DFT results

formula	symmetry	case	method	remark	result
Ir₃Rh₂	I4/mmm, tetragonal	(110)-oriented surface, 7.6 Å slab	vdW-DF	doubtful: it includes the strain energy of another functional's geometry	surface formation energy 2.65 J m-2
Cs₂MgBr₄	I4/mmm, tetragonal	(100)-oriented surface, 5.4 Å slab	GGA-PBEsol	-	surface formation energy 0.13 J m-2
rock-salt SnTe	Fm-3m	I substituting for Te, 1 in 16	GGA-PBEsol	-	length of lattice vector a 6.312 Å; average distance from the impurity site to the 6 nearest atoms 3.265 Å; ΔV_atom/V_atom 0.897 %
La₆IrTe₂	P31m, trigonal	substitutional phosphorus impurity at the tellurium site (P_Te), substitution level 1/6	optPBE-vdW	-	density of states N(E) averaged over approximately E_F ± 0.4 eV 1.107 states/eV per atom
PtAu₂	I4/mmm, tetragonal	neutral platinum self-interstitial (Ptᵢ), calculated in a cell of 27 atoms	HISS	doubtful	density of states N(E) averaged over approximately E_F ± 0.4 eV 0.357 states/eV per atom
Mg₅ZnO₆	P4̄m2, tetragonal	(110)-oriented surface, 11.9 Å slab	DFT-LDA	doubtful: it includes the strain energy of another functional's geometry	surface formation energy 1.21 J m-2
Ti₂Sn₂SSe₇	P3m1, trigonal	neutral selenium-site vacancy (V_Se) (site 3 of 7), 36-atom supercell, referenced to the pure elements	HSE06+D3(BJ)	doubtful: it includes the strain energy of another functional's geometry	E_f 1.70 eV
ZrTiSnS6	P3m1	neutral H interstitial, 36-atom cell	HSE06+D3(BJ)	doubtful	net spin magnetic moment per cell 0.500 Bohr magnetons; max. atomic spin moment m_s 0.093 Bohr magnetons
Na₂LiTlCl₆	R3, rhombohedral	substitutional lead impurity at the sodium site (Pb_Na) (site 1 of 2), substitution level 1/6	MS-B86bl	-	net spin magnetic moment per cell 0.999 Bohr magnetons; max. atomic spin moment m_s 0.343 Bohr magnetons
La₂Au₄Ag₃	Fmmm, orthorhombic	(001)-oriented surface, 21.7 Å slab	r²SCAN	-	density of states N(E) averaged over approximately E_F ± 0.2 eV 0.497 states/eV per atom
YRhAl₄Ge₂	R3̄m, rhombohedral	(112̄0)-oriented surface, 8.2 Å slab	optB88-vdW	-	density of states N(E) averaged over approximately E_F ± 0.2 eV 0.379 states/eV per atom
InBP2	R3m	(11-20) surface, 3.6 Å film	r²SCAN	-	electron affinity (EA) 4.17 eV